{"formula": "SnCaSrO4", "sg": "Pmc21", "xc": "r²SCAN", "formation energy [eV per atom]": -2.66}
{"formula": "Mg2ScCu", "sg": "F-43m", "xc": "r²SCAN+SOC", "formation energy [eV per atom]": -0.07}
{"formula": "Zn2YGe", "sg": "P4/mmm", "xc": "GGA-PBEsol", "formation energy [eV per atom]": -0.45}
{"formula": "HgCdCuAs2O8", "sg": "P1", "xc": "DFT-LDA", "remark": "doubtful: it includes the strain energy of another functional's geometry", "formation energy [eV per atom]": -1.07}
{"formula": "ordered Sr0.5Ca1.5PbSnO6", "sg": "P1", "xc": "GGA-PBEsol", "formation energy [eV per atom]": -2.07}
{"formula": "ordered Ba0.75Sr0.25HN", "sg": "Imm2", "xc": "r²SCAN", "formation energy [eV per atom]": -0.75}
{"formula": "SnIn2CdN4", "sg": "I-42m", "xc": "r²SCAN", "formation energy [eV per atom]": 0.02}
{"formula": "ordered Sc0.8In0.2N", "sg": "Immm", "xc": "GGA-PBEsol", "formation energy [eV per atom]": -1.59}
{"formula": "BiNO2F6", "sg": "Cmmm", "xc": "DFT-LDA", "remark": "doubtful: it includes the strain energy of another functional's geometry", "formation energy [eV per atom]": -1.54}
{"formula": "TaScN2O", "sg": "Ima2", "xc": "GGA-PBEsol", "formation energy [eV per atom]": -1.93}
{"formula": "In2Ru3Ta", "sg": "P4/mmm", "xc": "r²SCAN+SOC", "formation energy [eV per atom]": -0.29}
{"formula": "In3AuBa2", "sg": "Cm", "xc": "PET-MAD-S 1.6 (machine-learned potential)", "formation energy [eV per atom]": -0.68}
{"formula": "Cu6TiIr", "sg": "P4/mmm", "xc": "MS-B86bl", "remark": "doubtful: it includes the strain energy of another functional's geometry", "formation energy [eV per atom]": 0.08}
{"formula": "LaFBrI", "sg": "R3m", "xc": "DFT-LDA", "formation energy [eV per atom]": -2.94}
{"formula": "VZrSi", "sg": "P4/nmm", "xc": "optB86b-vdW", "remark": "doubtful: it includes the strain energy of another functional's geometry", "formation energy [eV per atom]": -0.76}
{"formula": "RuCoMo4Nb6", "sg": "I4/mmm", "xc": "vdW-DF-cx", "remark": "doubtful: it includes the strain energy of another functional's geometry", "formation energy [eV per atom]": -0.12}
{"formula": "Al3Ga2In2Sb7", "sg": "R3m", "xc": "optB86b-vdW", "remark": "doubtful: it includes the strain energy of another functional's geometry", "formation energy [eV per atom]": -0.10}
{"formula": "W2TiTa3C3", "sg": "P3m1", "xc": "HSE", "formation energy [eV per atom]": -0.53}
{"formula": "SnSi2Ge4C", "sg": "Pm", "xc": "DFT-LDA", "remark": "doubtful: it includes the strain energy of another functional's geometry", "formation energy [eV per atom]": 0.33}
{"formula": "Ni3PdAg", "sg": "C2/c", "xc": "BLYP", "remark": "doubtful: it includes the strain energy of another functional's geometry", "formation energy [eV per atom]": 0.19}
{"formula": "CoNbTa", "sg": "Fmmm", "xc": "r²SCAN+rVV10", "formation energy [eV per atom]": -0.15}
{"formula": "Ag3SO4F", "sg": "P-43m", "xc": "DFT-LDA", "formation energy [eV per atom]": -1.00}
{"formula": "MoVSi", "sg": "Ima2", "xc": "r²SCAN", "formation energy [eV per atom]": -0.41}
{"formula": "GaScAl2N4", "sg": "Cm", "xc": "r²SCAN", "formation energy [eV per atom]": -1.25}
{"formula": "Pt3Si2", "sg": "P-3m1", "xc": "RPA@r²SCAN", "formation energy [eV per atom]": -0.45}
{"formula": "hafnium disulfide", "sg": "Pca21", "xc": "r²SCAN", "formation energy [eV per atom]": -1.69}
{"formula": "SnAu2BaTe4", "sg": "I222", "xc": "PET-OMat-S (machine-learned potential)", "formation energy [eV per atom]": -0.56}
{"formula": "chromium tetraboride", "sg": "Immm", "xc": "PET-OMat-S (machine-learned potential)", "formation energy [eV per atom]": -0.28}
{"formula": "Al3VO4Cl4", "sg": "Fmm2", "xc": "r²SCAN+D3(BJ)", "formation energy [eV per atom]": -2.56}
{"formula": "Li4Rh4PbSi3", "sg": "I4mm", "xc": "DFT-LDA", "remark": "doubtful: it includes the strain energy of another functional's geometry", "formation energy [eV per atom]": -0.57}
{"formula": "Nb3Ta4", "sg": "I4/mmm", "xc": "HSE", "formation energy [eV per atom]": 0.00}
{"formula": "In4Al3As2Bi5", "sg": "R3m", "xc": "OFR2", "remark": "doubtful: it includes the strain energy of another functional's geometry", "formation energy [eV per atom]": -0.06}